orthorhombic Cr₂Pd₆Ni (Fmmm, orthorhombic) by r2SCAN (remark: not the ground state) => mean density of states in a window of roughly ±0.2 eV centred on E_F 1.046 states/eV per atom, spin polarisation of the electronic states near the Fermi level 34.09 %, largest atomic spin magnetic moment 3.091 Bohr magnetons
ZrTiNi2Ge2 (P-4m2) by MS-PBEl => mean atomic volume 15.8 Å³ per atom
tetragonal La₂NbO₅ (I4/m, tetragonal), neutral Va_O (next to 1 Nb), vs. pure elements, 32 atoms/cell by PBEsol (remark: doubtful) => formation enthalpy 4.64 eV
ScZrPd6 (P4/mmm), neutral Zr vacancy, 32-atom cell, from the pure elements by PET-OMAD-S (machine-learned potential) => formation enthalpy 4.76 eV
tetragonal LuCr₄Al₈ (I4/mmm, tetragonal), neutral Cr_Al (14-fold site), periodic cell with 26 atoms by mBEEF (remark: doubtful: the cells may be in different spin or electronic states, so their differences needn't come from the stated change) => spin polarisation of the electronic states near the Fermi level 2.00 %, net spin magnetic moment per cell 1.288 Bohr magnetons
tetragonal AuGaSe₂ (P4₂/m, tetragonal) by HISS => calculated largest E_g near the Fermi energy 3.794 eV, calculated HOMO-LUMO gap 3.794 eV
cubic manganese aluminum (Pm3̄m, cubic), W_Al, W doping level: 6.25% by PBEsol+DMFT => highest long-lived on-site d-electron moment in the paramagnetic (PM) phase 2.595 Bohr magnetons, largest instantaneous d-shell magnetic moment 2.981 Bohr magnetons
monoclinic Y₃Sc₃In₂N₈ (Pm, monoclinic), Pb_In (site 1 of 2), sublattice concentration 1/4 by HSE06 (remark: doubtful: it includes the strain energy of another functional's geometry) => ΔE_sub 2.62 eV
NbW₂Mo₂S₁₀, neutral Va_S (next to 2 Mo and 1 Nb) in a sheet, periodic cell with 30 atoms by PBEsol => work function Φ 5.66 eV
trigonal Ta₂CrC₃ (P3̄m1, trigonal), neutral Va_Cr, periodic cell with 48 atoms by r2SCAN+rVV10 => mean density of states in a window of roughly ±0.4 eV centred on E_F 0.277 states/eV per atom, spin polarisation of the electronic states near the Fermi level 16.98 %, net spin magnetic moment per cell 15.45 Bohr magnetons, largest atomic spin magnetic moment 2.327 Bohr magnetons
orthorhombic MgScZn₃ (Cmcm, orthorhombic) by MACE-MPA-0 (machine-learned potential) => mean atomic volume 17.7 Å³ per atom
monoclinic Sr₂PbSnO₆ (010) (P2₁/c, monoclinic), film thickness 5.9 Å by MACE-MPA-0+D3(BJ) (machine-learned potential) => surface energy γ 1.15 J m-2